First-principles data

With RPBE on rescaled rev-vdW-DF2 geometries, we obtain for one aluminum atom incorporated in MnP-type RhSi at the silicon lattice site 2.6 Å below the (011) surface terminated by silicon (c > a > b cell setting) (remark: the same calculation in rev-vdW-DF2 missed its lab check on pure metals) a substitutional energy of Al at the Si site (μ_Al and μ_Si from the pure solids) of 0.10 eV and a segregation energy relative to the equivalent site 4.2 Å below the surface (negative if this site is favored) of -0.14 eV.

With BEEF-vdW on rescaled rev-vdW-DF2 geometries, we obtain for one nickel atom incorporated in gamma-phase TiAl at the aluminum lattice site 5.5 Å below the (110) surface terminated by aluminum ((hkl) based on the 4-atom cell) (remark: the same calculation in rev-vdW-DF2 missed its lab check on pure metals) a substitutional defect formation energy E_f (μ_Ni from ferromagnetic bulk Ni, μ_Al from bulk Al) of 0.36 eV.

Calculations on Na-for-W substitution in amorphous W₂N (unweighted average over sites) with r²SCAN (remark: not checked against measurements; a learned potential made the glass) yield a substitution energy with bulk Na and bulk W as reference states of 2.36 eV.

With r2SCAN+rVV10 on rescaled rev-vdW-DF2 geometries, we obtain for the S_Cu defect 3.7 Å below the Cu(110) surface (remark: the same calculation in rev-vdW-DF2 missed its lab check on pure metals) an incorporation energy of S in place of Cu (vs. gaseous H₂S less H₂ for S, crystalline Cu for the removed atom) of 0.77 eV.

Calculations on Ni in place of one Si atom in the top plane of the Si-terminated Mo3Si(110) surface with RPBE on rescaled rev-vdW-DF2 geometries (remark: the same calculation in rev-vdW-DF2 missed its lab check on pure metals) yield a substitutional defect formation energy E_f (μ_Ni from ferromagnetic bulk Ni, μ_Si from bulk Si) of 1.77 eV and a segregation energy relative to the equivalent site 3.2 Å below the surface (negative if this site is favored) of 0.72 eV.

Calculations on As in place of one Rh atom in the top plane of the Rh(100) surface with rev-vdW-DF2 (remark: this method missed its lab check on pure metals) yield a formation energy of substitutional As at the Rh site relative to AsH₃(g) − 3/2 H₂(g) and Rh(s) of -2.46 eV and a segregation energy relative to the equivalent site 3.7 Å below the surface (negative if this site is favored) of -1.65 eV.

Calculations on the Sn_W defect 4.6 Å below the W(100) surface with RPBE on rescaled rev-vdW-DF2 geometries (remark: the same calculation in rev-vdW-DF2 missed its lab check on pure metals) yield a substitution energy referenced to solid α-Sn and solid W of 2.27 eV.

Calculations on the P_Mo defect 4.6 Å below the Mo(100) surface with rev-vdW-DF2 (remark: this method missed its lab check on pure metals) yield a formation energy of substitutional P at the Mo site relative to PH₃(g) − 3/2 H₂(g) and Mo(s) of 0.10 eV.

Calculations on Ni in place of one Ru atom 2.3 Å below the stepped Ru(10-15) surface with RPBE on rescaled rev-vdW-DF2 geometries (remark: the same calculation in rev-vdW-DF2 missed its lab check on pure metals) yield a substitutional defect formation energy E_f (μ_Ni from ferromagnetic bulk Ni, μ_Ru from bulk Ru) of 0.29 eV and a segregation energy relative to the equivalent site 3.9 Å below the surface (negative if this site is favored) of -0.04 eV.

Calculations on Al in place of one Ni atom 3.4 Å below the ferromagnetic Ni(100) surface with RPBE on rescaled rev-vdW-DF2 geometries (remark: the same calculation in rev-vdW-DF2 missed its lab check on pure metals) yield an E_f(Al_Ni) vs. solid Al and FM bulk Ni of -1.49 eV and a segregation energy relative to the equivalent site 5.2 Å below the surface (negative if this site is favored) of 0.03 eV.

With BEEF-vdW on rescaled rev-vdW-DF2 geometries, we obtain for the Cu_Co defect 0.2 Å beneath the Al/Co-terminated (110) surface of CoAl (remark: the same calculation in rev-vdW-DF2 missed its lab check on pure metals) an E_f(Cu_Co) vs. solid Cu and FM bulk Co of -0.06 eV and a segregation energy relative to the equivalent site 4.1 Å below the surface (negative if this site is favored) of -1.09 eV.

With RPBE on rescaled rev-vdW-DF2 geometries, we obtain for a single substitutional Cl impurity in the surface plane of Pd(111) (Cl displaced from the lattice site after relaxation) (remark: the same calculation in rev-vdW-DF2 missed its lab check on pure metals) an E_sub (Cl from HCl(g) − ½H₂(g), Pd to Pd(s)) of 0.22 eV and a segregation energy relative to the equivalent site 4.5 Å below the surface (negative if this site is favored) of -2.33 eV.

With BEEF-vdW on rescaled rev-vdW-DF2 geometries, we obtain for Co/Si-terminated CoSi(100) with one Si atom in the outermost plane replaced by Mg (remark: the same calculation in rev-vdW-DF2 missed its lab check on pure metals; the clean slab may be magnetic) a substitutional energy of Mg at the Si site (μ_Mg and μ_Si from the pure solids) of 0.76 eV.

With rev-vdW-DF2, we obtain for one arsenic atom incorporated on the aluminum sublattice of RuAl at 4.2 Å below the Al/Ru-terminated (110) face (remark: this method missed its lab check on pure metals) a formation energy of substitutional As at the Al site relative to AsH₃(g) − 3/2 H₂(g) and Al(s) of -0.21 eV.

Calculations on Si-terminated NbSi₂(101̄2) with one Nb atom 4.1 Å below the surface replaced by I (I displaced from the lattice site after relaxation) with BEEF-vdW on rescaled rev-vdW-DF2 geometries (remark: the same calculation in rev-vdW-DF2 missed its lab check on pure metals; a host atom moved far off its site) yield an E_sub (I from HI(g) − ½H₂(g), Nb to Nb(s)) of 6.41 eV.

With BEEF-vdW on rescaled rev-vdW-DF2 geometries, we obtain for a δ-Ni₂Si(100) slab with one atom of its terminating Ni plane replaced by Ta (c > a > b cell setting) (remark: the same calculation in rev-vdW-DF2 missed its lab check on pure metals; the clean slab may be magnetic; run without spin, though it may be magnetic) an E_f(Ta_Ni) vs. solid Ta and FM bulk Ni of 1.59 eV.

Calculations on As in place of one Ni atom 0.3 Å below the Ni/Si-terminated NiSi(111) surface (axes b < a < c, As relaxes off the site) with RPBE on rescaled rev-vdW-DF2 geometries (remark: the same calculation in rev-vdW-DF2 missed its lab check on pure metals) yield an As_Ni defect formation energy with chemical potentials from gas-phase AsH₃ minus 3/2 H₂ for As and the ferromagnetic elemental solid for Ni of -0.02 eV.

Calculations on Sn_Mo in MoSi₂(112) (tetragonal, Si-terminated, site depth 5.0 Å) with rev-vdW-DF2 (remark: this method missed its lab check on pure metals) yield a substitution energy referenced to solid α-Sn and solid Mo of 4.83 eV.

With BEEF-vdW on rescaled rev-vdW-DF2 geometries, we obtain for Zn in place of one Si atom 3.1 Å below the Si-terminated PtSi(011) surface (axes b < a < c) (remark: the same calculation in rev-vdW-DF2 missed its lab check on pure metals) a substitutional energy of Zn at the Si site (μ_Zn and μ_Si from the pure solids) of -0.08 eV and a segregation energy relative to the equivalent site 5.1 Å below the surface (negative if this site is favored) of 0.06 eV.

Calculations on Mo on Ta's site in amorphous Ni50Ta50 (mean over sites) with RPBE on r2SCAN geometries (remark: not checked against measurements; a learned potential made the glass; only 2 sites gave a value) yield a substitution energy with bulk Mo and bulk Ta as reference states of 0.09 eV.

Calculations on Si-terminated ZrSi₂(021) with one Zr atom 4.3 Å below the surface replaced by P (axes c < a < b, P relaxes off the site) with BEEF-vdW on rescaled rev-vdW-DF2 geometries (remark: the same calculation in rev-vdW-DF2 missed its lab check on pure metals) yield a formation energy of substitutional P at the Zr site relative to PH₃(g) − 3/2 H₂(g) and Zr(s) of 4.10 eV.

Calculations on Sc-terminated ScSi(010) with one Si atom 2.1 Å below the surface replaced by Zn (axes c < a < b) with r2SCAN+rVV10 on rescaled rev-vdW-DF2 geometries (remark: the same calculation in rev-vdW-DF2 missed its lab check on pure metals; run without spin, though it may be magnetic) yield a substitutional energy of Zn at the Si site (μ_Zn and μ_Si from the pure solids) of 0.86 eV.

With RPBE on rescaled rev-vdW-DF2 geometries, we obtain for B in place of one Si atom in the top plane of the Si-terminated C49-TiSi2(021) surface (axes a < c < b) (remark: the same calculation in rev-vdW-DF2 missed its lab check on pure metals; the real surface would probably be partly covered by its own adatoms) a formation energy of substitutional B at the Si site relative to BH₃(g) − 3/2 H₂(g) and Si(s) of 0.22 eV and a segregation energy relative to the equivalent site 5.4 Å below the surface (negative if this site is favored) of 0.54 eV.

With rev-vdW-DF2, we obtain for the Si-terminated (112) slab of tetragonal WSi₂ with Mg substituted at one Si site 0.5 Å below the surface (remark: this method missed its lab check on pure metals) a substitutional energy of Mg at the Si site (μ_Mg and μ_Si from the pure solids) of -0.12 eV and a segregation energy relative to the equivalent site 4.4 Å below the surface (negative if this site is favored) of -1.54 eV.